Simulation summary

| Formula | System | Theory | Remark | Bader charge of the La atom [e] | Total Bader charge of the ligands [e] | Outward displacement of the La atom [Å] | Length of the La atom's shortest bond to the surface [Å] | Number of the La atom's remaining bonds to the surface |
|---|---|---|---|---|---|---|---|---|
| LaF$_{3}$(0001) facet | top La atom (originally bonded to 9 F) carrying 2 NH2 (the surface has 2 F fewer), 1.33 nm² supercell | r²SCAN+rVV10 | a state may be metastable | 2.31 | -1.34 | 0.06 | 2.39 | 7 |
| bare (0001) surface of hexagonal La$_{2}$O$_{3}$ | top La atom (originally bonded to 6 O) carrying 1 acnac (the surface has 1 H on its O atoms; acnac = 4-iminopent-2-en-2-olate), 1.20 nm² supercell | r²SCAN+rVV10 | - | 2.14 | -0.80 | 0.15 | 2.33 | 6 |